First-principles data

According to r²SCAN, amorphous AlHfLaOx (Al:Hf:La = 76:18:6) (remark: a learned potential made the glass) has a static dielectric constant of 11.994.
At the r²SCAN level, amorphous TiTaOx (Ti:Ta = 54:46) (remark: a learned potential made the glass) shows a static dielectric constant of 23.538.
According to r²SCAN, amorphous InHfAlSnOx (In:Hf:Al:Sn = 56:18:15:11) (remark: a learned potential made the glass) has a static dielectric constant of 15.684.
At the r²SCAN level, amorphous Al64Zn29Ca7 oxide (remark: a learned potential made the glass) shows a static dielectric constant of 10.044.
According to r²SCAN, amorphous HfScZrOx (Hf:Sc:Zr = 40:36:24) (remark: a learned potential made the glass) has a static dielectric constant of 23.081.
According to r²SCAN, amorphous AlMgSiCaOx (Al:Mg:Si:Ca = 55:21:18:6) (remark: a learned potential made the glass) has a static dielectric constant of 7.949.
At the r²SCAN level, amorphous tin hafnium oxide (Hf/(Sn+Hf) = 0.26) (remark: a learned potential made the glass) shows a static dielectric constant of 15.206.
According to r²SCAN, amorphous Si91Sr9 oxynitride with 22% N (remark: a learned potential made the glass) has a static dielectric constant of 6.102.
At the r²SCAN level, amorphous SnGaInZnOx (Sn:Ga:In:Zn = 55:21:19:5) (remark: a learned potential made the glass) shows a static dielectric constant of 13.198.
According to r²SCAN, amorphous LaTaOx (La:Ta = 54:46) (remark: a learned potential made the glass) has a static dielectric constant of 21.093.
At the r²SCAN level, amorphous AlCaGeOx (Al:Ca:Ge = 56:25:19) (remark: a learned potential made the glass) shows a static dielectric constant of 9.063.
At the r²SCAN level, amorphous Zr-Hf-O-N (cation ratio Zr:Hf = 57:43, N/(N+O) = 0.35) (remark: a learned potential made the glass) shows a static dielectric constant of 26.412.
At the r²SCAN level, amorphous Si-Zr-O-N (cation ratio Si:Zr = 86:14, N/(N+O) = 0.55) (remark: a learned potential made the glass) shows a static dielectric constant of 8.413.
According to r²SCAN, amorphous Ti90Ta10 oxide (remark: a learned potential made the glass) has a static dielectric constant of 30.086.
According to r²SCAN, amorphous HfTiSiYOx (Hf:Ti:Si:Y = 37:29:17:17) (remark: a learned potential made the glass) has a static dielectric constant of 17.315.
According to r²SCAN+rVV10, amorphous Ge14Te50Se36 (remark: a learned potential made the glass; the alloy has partly unmixed) has a static dielectric constant of 24.0.
According to r²SCAN, amorphous Hf51Mg38Si11 oxide (remark: a learned potential made the glass) has a static dielectric constant of 13.850.
At the r²SCAN level, amorphous Sb–Te–Se (25 at.% Sb, 40 at.% Te and 35 at.% Se) (remark: a learned potential made the glass) shows a static dielectric constant of 31.294.
According to r²SCAN, amorphous InGeOx (In:Ge = 90:10) (remark: a learned potential made the glass) has a static dielectric constant of 15.272.
According to r²SCAN, amorphous Sb40Se31Te29 (remark: a learned potential made the glass) has a static dielectric constant of 36.780.
At the r²SCAN level, amorphous Al39Y26Si18Ba17 oxynitride with 41% N (remark: a learned potential made the glass) shows a static dielectric constant of 12.863.
At the r²SCAN level, amorphous In–Ge–Se (6 at.% In, 30 at.% Ge and 64 at.% Se) (remark: a learned potential made the glass) shows a static dielectric constant of 10.118.
According to r²SCAN, amorphous TaHfTiOx (Ta:Hf:Ti = 87:7:6) (remark: a learned potential made the glass) has a static dielectric constant of 20.888.
At the r²SCAN level, amorphous Ge–Te–Se–S (44 at.% Ge, 18 at.% Te, 7 at.% Se and 31 at.% S) (remark: a learned potential made the glass) shows a static dielectric constant of 16.528.
At the r²SCAN level, amorphous Si₀.₅₈₅C₀.₄₁₅:H (35 at.% H, mass density 2.136 g cm⁻³) (remark: a learned potential made the glass) shows a static dielectric constant of 8.813.
According to r²SCAN, amorphous silicon germanium oxide (Ge/(Si+Ge) = 0.45) (remark: a learned potential made the glass) has a static dielectric constant of 4.435.
According to r²SCAN, amorphous Si60B40 oxynitride with 39% N (remark: a learned potential made the glass) has a static dielectric constant of 4.877.
At the r²SCAN level, amorphous Si92B8 oxynitride with 91% N (remark: a learned potential made the glass) shows a static dielectric constant of 7.909.
At the r²SCAN level, amorphous zinc gallium indium oxide (Zn₀.₅Ga₀.₃₃In₀.₁₇O₁.₂₅) (remark: a learned potential made the glass) shows a static dielectric constant of 12.999.
At the r²SCAN level, amorphous hafnium silicon titanium zirconium oxide (Si/(Hf+Si+Ti+Zr) = 0.16, Ti/(Hf+Si+Ti+Zr) = 0.09, Zr/(Hf+Si+Ti+Zr) = 0.08) (remark: a learned potential made the glass) shows a static dielectric constant of 17.214.
At the r²SCAN level, amorphous germanium tellurium oxide (Ge/(Ge+Te) = 0.44) (remark: a learned potential made the glass) shows a static dielectric constant of 14.841.
According to r²SCAN, amorphous Ga–Ge–As–Se (23 at.% Ga, 21 at.% Ge, 23 at.% As and 33 at.% Se) (remark: a learned potential made the glass) has a static dielectric constant of 16.587.